First-principles data

Formula; Symmetry; Case; Functional; Remark; Kinetic barrier to dissociative adsorption of H2 gas with the r2SCAN meta-GGA [eV]; ΔE‡_diss(H2*, r²SCAN) [eV]; H2 dissociation TS energy (r2SCAN) [eV]; r²SCAN co-adsorption energy of adjacent H2 fragments [eV]
Sm3Cu4Ge4; Immm; (011) surface; r²SCAN; on (011), nearest to Ge and Sm; 0.21; 0.42; 0.21; 0.06